First-principles data

| Compound | Symmetry | Method | Spin moment of Sc [μB] |
|---|---|---|---|
| hcp Sc | P63/mmc | r²SCAN+D4 | 0.45 |